Simulation summary

Crystal, Space group, System, Functional, Remark, Result
LaIrSi, P21/c, -, r²SCAN, -, quadrupole coupling size (Ir) 963 MHz; highest NQR line (Ir) 489 MHz
ScWMn, Imma, -, r²SCAN, -, Curie Weiss temperature -500 K
Ni2IrPt, P4/mmm, -, r2SCAN + spin-orbit coupling, -, "orbital moments (spins along a, Ni) 0.014 μB"
Pb3ZrTi2O9, Cm, "niobium dopant on a titanium site (Nb_Ti), at (0.31, 0, 0.82) on Wyckoff site 2a, growth optimized to form this defect", r2SCAN with HSE06 band edges, further charges may be stable, formation energy with Fermi level at valence band top (charge +1) -2.03 eV
MnPd2Pt5, I4/mmm, -, r2SCAN + spin-orbit coupling, -, "orbital moments (spins along c, Mn) 0.026 μB; orbital moments (spins along c, Pd) 0.017 μB; orbital moments (spins along [110], Mn) 0.032 μB; orbital moments (spins along [110], Pd) 0.008 μB"
barium zirconium oxide (BaZrO3), R-3c, "hydrogen interstitial (H_i), Δμ at the growth limit of lowest defect ΔH_f", r2SCAN with HSE06 band edges, -, formation energy with Fermi level in mid gap 0.84 eV
SrCa2Zn, Immm, -, r²SCAN, -, resistivity times mean free path along worst axis 24.7 ×10⁻¹⁶ Ω m²
K2AmO3, C2/m, -, r²SCAN, -, computed least direct gap 0.54 eV
BaCaAl4O8, Imm2, -, r²SCAN, signs depend on the cell's orientation, second-harmonic coefficient (d33) -0.53 pm/V; second-harmonic coefficient (d32) 0.48 pm/V; second-harmonic coefficient (d31) 0.42 pm/V
Ti(0001) on top of TiSi-terminated Ti5Si3(0001) (Mn5Si3 structure), -, -, r2SCAN+rVV10, -, contact angle 42 degrees
LiYb2Cl5, C2/c, -, GW (G₀W₀@r2SCAN), -, computed least direct gap 3.90 eV; computed band gap with spin-orbit coupling 3.34 eV; computed least direct gap with spin-orbit coupling 3.34 eV
zinc-blende gallium monoarsenide, -, bismuth dopant on a gallium site (Bi_Ga), HSE, further charges may be stable, zero phonon line (hole capture at charge 0) 0.80 eV; relaxation energy (hole capture at charge 0) 0.17 eV; mean phonon energy (hole capture at charge 0) 24 meV; emission peak if radiative (hole capture at charge 0) 0.63 eV; emission width at 300 K (hole capture at charge 0) 0.23 eV